Calculated properties

hexagonal MoP was studied in r²SCAN, where its resistivity from phonons at 300 K (in the basal plane) equals 12.47 μΩ cm, its resistivity from phonons at 300 K (along c) equals 9.163 μΩ cm, its electron-phonon coupling constant λ equals 0.280 and its electrons' mean free path at 300 K equals 10.63 nm.

CuAl2-type Ta2Ni (space group I4/mcm) was studied in PBEsol, where its resistivity from phonons at 300 K (in the basal plane) equals 52.73 μΩ cm, its resistivity from phonons at 300 K (along c) equals 35.91 μΩ cm, its electron-phonon coupling constant λ equals 0.628 and its electrons' mean free path at 300 K equals 2.464 nm.

Within r²SCAN, ZrInZn₂ (space group P4/mmm, #123) is found to have a resistivity from phonons at 300 K (in the basal plane) of 15.28 μΩ cm, a resistivity from phonons at 300 K (along c) of 13.86 μΩ cm, an electron-phonon coupling constant λ of 0.255 and an electrons' mean free path at 300 K of 12.97 nm.

TaGa₂Al (space group I4̄m2, #119) was studied in r²SCAN (remark: doubtful), where its resistivity from phonons at 300 K (in the basal plane) equals 23.65 μΩ cm, its resistivity from phonons at 300 K (along c) equals 35.92 μΩ cm, its electron-phonon coupling constant λ equals 0.118 and its electrons' mean free path at 300 K equals 27.27 nm.